First-principles data

SiCl4 adsorbed on bare 4H-SiC(11-20), coverage 0.93 per nm², intact
functional: r²SCAN+rVV10
remark: at best metastable, as a reacted form is lower in r2SCAN+rVV10
shortest bond from adsorbate Cl to surface Si: 2.60 Å
largest change in Si-Cl bond length on adsorption: 0.046 Å

atomic Cl adsorbed on Si(111), with one F on each top Si atom, coverage 0.87 per nm²
functional: r²SCAN+rVV10
remark: an idealized termination; a bond of the surface opens
shortest bond from adsorbate Cl to surface Si: 2.06 Å

atomic Cl adsorbed on Si-terminated C54-TiSi2(111) precovered with 10.3 Cl per nm², 1.36 nm² cell
functional: rev-vdW-DF2
remark: the surface itself rearranges; the layer rearranges into a lower form than its reference; the layer has a lower arrangement that the search missed; may include a further rebuilding of the surface
shortest bond from adsorbate Cl to surface Si: 2.15 Å
shortest bond from adsorbate Cl to surface Ti: 2.67 Å